Computed values

| Crystal | Symmetry | Case | Method | Result |
|---|---|---|---|---|
| TlScCr2O8 | C2/m | - | r2SCAN+U | bulk modulus B0 29 GPa |
| BaO12Sr3Ti4 | #123 | gap: own, wavelength: 589, thickness: 500 | r2SCAN with independent particles and r2SCANh's gap, at long wavelengths | zero-frequency IPA refractive index n(0) 2.27; Δn(ω→0) in the IPA 0.001 |
| CaN10Si7 | #7 | - | r2SCAN+rVV10 | modulus of elasticity in shear 96 GPa; Young modulus 241 GPa |
| AlGe3Y2 | #62 | - | r²SCAN | root-mean-square Fermi speed ⟨v_F²⟩^(1/2) 4.60 10⁵ m/s |